Formula & Symmetry & System & Theory & Remark & Result \\
\hline
Ta2Ir3B5 & C2/m & (001) surface & DFT-r2SCAN & - & WF 5.43 eV \\
Ba3Sc2O6 & I4/mmm & - & HSE06 (on a learned potential's structures, which DFT didn't relax again where its forces were small, with any size correction from that potential's own relaxations, and in HSE06's lattice) & here with no correction for the supercell's size & lowest barrier to long-range interstitial Cu migration with the HSE06 hybrid functional 0.166 eV \\